α-cristobalite SiO2(101) surface with 4.9 single silanol groups per nm², band of the bend of OH bonded to Si (mixed with the Si-O stretch of OH bonded to Si; motion of the slab's own bonds; 2 modes per cell) at the reacting site before the step O-H* + HfCl4 → O-HfCl3* + HCl, supercell cross-section 1.6 nm²
functional: rev-vdW-DF2
remark: not checked against measurements
infrared intensity (per cell, field normal to the surface): 22 km/mol

surface reaction CC(O)O_ads → CO2_ads + C_ads over Pt(111)
functional: harmonic transition-state theory on r²SCAN+rVV10//rev-vdW-DF2
remark: the same calculation in rev-vdW-DF2 missed its lab check on barriers
log10 of the forward rate constant in s⁻¹ (200 °C): 8.6
log10 of the forward rate constant in s⁻¹ (300 °C): 9.6
log10 of the forward rate constant in s⁻¹ (400 °C): 10.3
log10 of the backward rate constant in s⁻¹ (300 °C, per site at unit coverages): 0.9

amorphous In-Ga-Zn oxide (In:Ga:Zn = 2:1:3), H atom (neighbours Zn at 1.61 Å (which has 3 O), Zn at 1.86 Å (4 O); nearest O at 2.46 and 2.51 Å) at an O vacancy holding one H (charge -1; as H on metal; the missing O was bonded to 2 In and 2 Zn; nearest metals In at 1.4 Å, In at 2.3 Å, Zn at 2.4 Å, Zn at 3.1 Å and Zn at 3.1 Å)
functional: DFT-r2SCAN
remark: such values missed their lab check, which had only other elements; a learned potential made the glass; it may ionize in a larger cell; metals trap two of the electrons, and in HSE06 such forms are almost never as stable as charge +1
quadrupole coupling C_Q of ²H: 0.048 MHz
field-gradient asymmetry η: 0.64

rutile-structured SnO2(110) after surface fluorination to 9.3 F/nm², reaction Sn(C2H5)* + F* + Zn(C2H5)2(g) → Sn(C2H5)2* + ZnF(C2H5)(g) at a top Sn atom (originally bonded to 5 O and 1 F), 1.29 nm^2 surface supercell
functional: HSE06-D3(BJ)//r²SCAN+rVV10
remark: not checked against measurements; a state may be metastable; sensitive to the slab's thickness
reaction energy of the ligand's uptake: 2.02 eV

H-terminated Si(111) (one H per surface Si atom), etch step (*Si)3SiH + NF2(g) → (*Si)3Si• + NHF2(g) (NF2• taking H), supercell cross-section 1.15 nm²
functional: HSE06-D3(BJ)//r²SCAN+rVV10 with a CCSD(T) cluster correction
remark: this method missed its lab check on barriers; semilocal DFT tends to lower or remove radicals' barriers
activation barrier (from the adsorbed state): 0.71 eV
transition-state energy (relative to the separated reactants): 0.62 eV
reverse barrier (from the adsorbed products): 0.65 eV
overall barrier (largest rise from any state to a later one, desorption included): 0.71 eV

amorphous In-Zn-O with In:Zn = 1:5, O atom (bonded to 4 Zn; 2.67 Å from the defect) at interstitial H (charge -1; as H on metal; nearest metals Zn at 1.7 Å, Zn at 1.7 Å, Zn at 1.9 Å, Zn at 3.1 Å and Zn at 3.2 Å)
functional: LAK on r²SCAN geometries
remark: such values missed their lab check; a learned potential made the glass; usually not the lowest form at this charge
quadrupole coupling C_Q of ¹⁷O: -2.09 MHz

amorphous In-Ga-O with In:Ga = 1:2, O atom (bonded to 1 In and 2 Ga; 2.61 Å from the defect) at an O vacancy holding two H (charge 0; as two H on metals; the missing O was bonded to 3 Ga; nearest metals Ga at 1.9 Å, Ga at 2.3 Å, Ga at 2.7 Å, Ga at 3.0 Å and Ga at 3.3 Å)
functional: LAK on r²SCAN geometries
remark: such values missed their lab check; a learned potential made the glass; includes a lasting rearrangement of the glass
quadrupole coupling C_Q of ¹⁷O: 4.72 MHz

aluminum nitride (AlN), (Si(Al) + Ca(Al)) complex, C1 geometry, q = 0
functional: PBEsol at r²SCAN's lattice
mean distance from Si to 2 N neighbours (for the defect's Si): 1.746 Å

Ca segregant at the coincidence interface between Cu(111) and β-Si3N4(0001), one solute per 0.50 nm² of interface, lattice-matched at 9:1 surface cells with a 0° twist, mismatch strain of -0.3% and -0.3% taken up by Si3N4
functional: DFT-r2SCAN
remark: not checked against measurements; an idealized interface, with no sites tried inside the Si3N4; the conductor would break within itself first; the fracture surfaces are metastable
free-surface segregation energy from a substitutional site in bulk Cu (negative if bound) (solute on the Cu fracture surface): -3.54 eV

amorphous Ga-Zn oxide (Ga:Zn = 5:1), O atom (bonded to 3 Ga at 1.84 to 1.97 Å), defect-free, quenched sample 3
functional: HSE06 on r²SCAN geometries
remark: such values missed their lab check; a learned potential made the glass
quadrupole coupling C_Q of ¹⁷O: 5.87 MHz

gaseous Cr(CO)4(NH3), name: amminetetracarbonylchromium
functional: r²SCAN-D4//ωB97X-D3(BJ)
remark: not checked against measurements; the double hybrid and the other functionals disagree; a ground state's spin is unsure
adiabatic ionization energy: 7.41 eV

the gas-phase dissociative electron attachment e⁻ + YCl2(NEt2) → YCl2⁻ + NEt2
functional: r²SCAN-D4//ωB97X-D3(BJ)
remark: not checked against measurements
thermochemical threshold energy at 0 K: 2.43 eV

interstitial O near the interface of HfO2/SiO2 on Si(001), 0.8 Å into the Si from interface 1, the upper (001) face of Si against SiO2, bonded to 2 Si at charge 0, bonded to 2 Si at charge -2
functional: TASK
remark: one site in one model; one charge is only metastable; the defect moves or rebonds away from this site; not converged with the cell's size; its depth differs with its charge; the same calculation in HSE06 missed its lab check
transition level above valence band of Si (0/-1): 5.42 eV
transition level above valence band of Si (-1/-2): -3.68 eV

monoclinic (P21/c) ZrO2 with Si on 3.12% of the cation sites and Ti on 3.12% of the cation sites, stress-free, one quasi-random Zr30SiTiO64 cell
functional: DFT-PBEsol
remark: not checked against measurements; the polar phase is strongly distorted
energy relative to the polar Pca21 phase: -50.5 meV per formula unit

beta-Ga2O3 (space group C2/m, monoclinic), (V(Ga) + Ca(Ga)) complex, charge -1, spin 1/2, on the Ga site with 4 O at a mean 1.84 Å and the Ga site with 6 O at a mean 2.00 Å, about C1 symmetry, nucleus: Ga with 4 O at 1.83 to 1.85 Å, 3.96 Å from the atom with the most spin
functional: PBEsol on HSE06 geometries
remark: the isotropic part lacks core polarization
isotropic ⁶⁹Ga hyperfine coupling a: 8.17 MHz
axial ⁶⁹Ga hyperfine coupling b (A∥ = a + 2b): 1.32 MHz

amorphous 5:1:6 indium-gallium-zinc oxide, Zn atom (bonded to 4 O; 2.63 Å from the defect) at interstitial H (charge -1; as a hydroxyl; nearest metals Zn at 2.6 Å, In at 2.7 Å, Ga at 2.8 Å, Zn at 2.8 Å and In at 2.8 Å)
functional: LAK on r²SCAN geometries
remark: such values missed their lab check; a learned potential made the glass; it may ionize in a larger cell; metals trap two of the electrons, and in HSE06 such forms are almost never as stable as charge +1
quadrupole coupling C_Q of ⁶⁷Zn: 16.9 MHz

gallium phosphide (GaP), (Si(Ga) + N(P)) complex, charge -1, atom: N with 1 Si at 1.72 Å and 2 Ga at 1.95 Å, part of the defect
functional: HSE06 ΔSCF on r²SCAN geometries
remark: such values missed their lab check; one k-point can split like atoms by about 0.3 eV
core-level N 1s binding-energy shift (relative to N on P's site at charge 0): -1.40 eV

the reaction Ru(CH2CHCHCH2)(PhEt)* + O* → Ru(CH2CHCHCH2)* + cyclo[C(CH2CH3)(O)CHCHCHCHCH]* on Ru(0001) precovered with 7.5 O per nm², 1.59 nm² cell, PhEt: ethylbenzene
functional: optB88-vdW//rev-vdW-DF2
remark: the same calculation in rev-vdW-DF2 missed its lab check on clean surfaces' barriers; an adsorbate's ring lies on the surface, and has nearly left its metal; an adsorbed state may be short-lived; the barrier may be far too high, as the path may not begin at the reactant's lowest pose; the barrier may be too low, as DFT didn't follow the whole path; DFT didn't follow the whole path
activation barrier from the separately adsorbed reactants: 1.49 eV

amorphous In-Ga-Zn oxide (In:Ga:Zn = 1:2:1), O atom (bonded to 1 In, 2 Ga and 1 Zn; 2.91 Å from the defect) at interstitial H (charge +1; as a hydroxyl; nearest metals Ga at 2.3 Å, Ga at 2.4 Å, In at 2.8 Å, Ga at 2.9 Å and In at 3.0 Å)
functional: LAK on r²SCAN geometries
remark: such values missed their lab check; a learned potential made the glass; includes a lasting rearrangement of the glass
quadrupole coupling C_Q of ¹⁷O: 2.15 MHz

a Si vacancy near the interface of nitrided SiO2 on the polar faces of 4H-SiC, 3.2 Å into the 4H-SiC from interface 1, the Si face, (0001), of 4H-SiC against nitrided SiO2, at a site bonded to 4 C
functional: DFT-HSE06
remark: one site in one model; the defect moves or rebonds away from this site; its rebonding leaves an atom further out short of a bond
net spin moment (charge state +1): 1 μB
shortest distance across the vacancy, C-C (charge state +1): 1.57 Å
largest Hirshfeld spin of one atom, on C (charge state +1): 0.49 μB

AbA AbA-stacked MoSSe bilayer with the lower layer ordered S-Mo-Se and the upper layer Se-Mo-S, from the bottom, ε_biaxial = +2%, registry given bottom first, anions in caps
functional: optB86b-vdW
remark: not checked against measurements; sensitive to the choice of valence shells
energy relative to AbA BcB stacking: 72.34 meV per unit cell
interlayer spacing between the facing atomic planes: 3.805 Å

cubic In2O3 (Ia-3) doped with 1.9×10²¹ cm⁻³ Ce (6.25% of the In sites), uncharged dopants in a regular array, each next to 6 oxygen atoms, r2SCAN lattice as before doping, point symmetry 2 at the dopant, SOC ignored
functional: DFT-r2SCAN
remark: not checked against measurements; another form is close in energy, and other methods may prefer it; dopant states pin the Fermi level, so the carrier count is an estimate
shift of the valence band edge on doping (aligned at the host's cores): -0.075 eV
spectral weight kept by the valence band edge: 93 %
share of the valence band edge on Ce: 1.4 %
spin splitting of the valence band edge (minority minus majority): 0.001 eV
shift of the conduction band edge on doping (aligned at the host's cores): 0.214 eV
spectral weight kept by the conduction band edge: 89 %

gas-phase reaction InHCl2 + H2 → InH2Cl + HCl
functional: PBE0-D3(BJ)//ωB97X-D3(BJ)
reaction enthalpy at 298 K: 93.5 kJ/mol

O-deficient site (V_O) with added Cl close to the a-La2O3/a-SiO2 interface, d_int = 1.8 Å (in a-La2O3, from interface #1)
functional: DFT-HSE06
remark: one site in one model; the defect moves or rebonds away from this site; a lower structure may be missing; includes a wider rearrangement of the stack; not checked against measurements
passivation reaction energy (negative if exothermic) exchanging atoms with Cl2 molecules (Fermi level at mid-gap of amorphous La2O3): -2.07 eV
passivation reaction energy (negative if exothermic) from HCl, releasing 1/2 H2 (Fermi level at mid-gap of amorphous La2O3): -1.09 eV

bare Ge(100) surface with buckled (asymmetric) dimers ordered p(2×2), reaction AlMe2(OiPr) → AlMe(OiPr)* + Me* (dissociative adsorption), periodic surface cell, 1.28 nm²
functional: rev-vdW-DF2//r²SCAN+rVV10
remark: not checked against measurements
adsorption energy before reaction (negative if bound): -1.65 eV
reaction energy (from the separated reactants to the product): -1.62 eV
reaction energy (from the separated reactants to the product, at the best site found): -1.88 eV

near-interface interstitial H atom in the SiO2-on-GaN(1-100) stack, 5.3 Å into the GaN layer from interface 1, coordination 1 N (q = +1) and 3 Ga (q = -1)
functional: HISS
remark: one site in one model; a metastable level in HSE06; the same calculation in HSE06 missed its lab check
transition level above valence band of GaN (0/-1): 2.33 eV

amorphous HfO2 with 6.7 F per nm², surface Hf atom (bonded to 3 O, 4 F and H; 2.7 Å below the adsorbate-free surface's top heavy atom) beside intact adsorbed Si2H6, coverage 0.84 per nm²
functional: PBEsol ΔSCF on r²SCAN+rVV10 geometries
remark: its lab check passed, but had no case like this; one small patch, and a learned potential made the glass; the surface is metastable, as it has a lower form; its calibration, in a metal, may not carry over; less sure for a transition metal in a compound
core-level Hf 4f7/2 binding energy (from the vacuum level of the adsorbate-free surface, calibrated to one measured line): 22.34 eV

reaction Hf(cyclo[CCHCHCHCH])Cl* → HfCl* + cyclo[CCHCHCHCH]* on Hf/N-terminated HfN(100)
functional: optB88-vdW//rev-vdW-DF2
remark: the same calculation in rev-vdW-DF2 missed its lab check; the saddle is mainly another motion than the bond's breaking
activation barrier from the adsorbed reactant: 2.18 eV

lanthanum silicide (LaSi2) (space group I4_1/amd, tetragonal), randomly distributed substitutional La on Si sites, defect-to-lattice-site ratio 6.2:100, corresponding to 9% of the silicon positions
functional: DFT-PBEsol
remark: from only two cells; the lattice partly rebuilt itself on relaxing; a cell changed shape, which a film might not allow
density: 5.36 g/cm³
volume change from the perfect crystal with as many sites (uncertain by 0.5 points or more): 6.2 %

gaseous Zn(Me-amd), name: (N,N'-dimethylacetamidinato)zinc
functional: G0W0@ωB97X-D3(BJ)//ωB97X-D3(BJ)
remark: not checked against measurements
binding energy of occupied level 7 (counted from the highest, with levels of like energy grouped): 11.5 eV
binding energy of occupied level 8 (counted from the highest, with levels of like energy grouped): 13.5 eV
binding energy of occupied level 9 (counted from the highest, with levels of like energy grouped): 14.0 eV
binding energy of occupied level 10 (counted from the highest, with levels of like energy grouped): 14.3 eV
binding energy of occupied level 11 (counted from the highest, with levels of like energy grouped): 14.7 eV
binding energy of occupied level 12 (counted from the highest, with levels of like energy grouped): 15.4 eV

periodic bulk crystal of NiF2 (space group P42/mnm), etch reaction NiF2(s) + HCOOH(g) → NiF(HCOO)(g) + HF(g)
functional: RPBE//r²SCAN+rVV10
remark: only r2SCAN+rVV10 has a lab check's verdict
overall reaction energy per atom removed: 1.51 eV

ZrSSe (S-Zr-Se from the bottom) on PtSe2 bilayer sliding from AbC AcB to AbC BaC stacking, site order bottom to top, uppercase = anion, coherently strained layers
functional: optB86b-vdW
remark: not checked against measurements; sensitive to the choice of valence shells
interlayer binding energy (in AbC BaC stacking): 21.74 meV/Å²
sliding barrier (out of AbC BaC stacking): 22.41 meV per unit cell
sliding barrier per area (out of AbC BaC stacking): 1.881 meV/Å²
sliding barrier (out of AbC AcB stacking): 6.75 meV per unit cell
peak interlayer shear stress (out of AbC BaC stacking): 368 MPa